Calculated properties

Task: estimate the LDA result for AlB5N6 [Amm2] (remark: doubtful).
Answer: reciprocal of the direction-averaged inverse hole effective mass 1.159 m_e

Task: estimate the LDA result for Cu2PbO2 [#15] (shear strain of +4.5% between the [100] and [010] directions) (remark: doubtful).
Answer: reciprocal of the direction-averaged inverse hole effective mass 0.821 m_e

Task: estimate the GGA-PBE result for SiSe2 [#180].
Answer: reciprocal of the direction-averaged inverse hole effective mass 0.902 m_e

Task: estimate the revPBE result for ordered Ga0.5Al0.5P [#115] (-1% isotropic strain within the (001) plane).
Answer: reciprocal of the direction-averaged inverse hole effective mass 0.273 m_e